Computed values

compound, space group, system, functional, remark, result
ZrNbRu2Si2, Pm, +1% uniaxial strain along [100], PBE, -, longest Nb–X distance (X = first-shell neighbor) 3.487 Å; average strain perpendicular to the loading direction -0.350 %
SrSbBr, #43, -, PET-MAD-S 1.6 (machine-learned potential), without LO-TO splitting, ω_max(Γ) 126 cm⁻¹
Al₃GaSb₂As₂, #42, +0.8% equibiaxial strain in (001), LAK, -, directional harmonic mean hole mass ⟨1/mh*⟩⁻¹ 0.194 m₀
ZrTaCN, #123, +1.6% strain applied along the [001] axis, r²SCAN, -, density of states within about 0.2 eV of the Fermi energy 0.332 states/eV per atom; average Fermi velocity 8.648 10⁵ m/s; E_strain 4.610 meV per atom; uniaxial stress σ (positive in tension) 8.272 GPa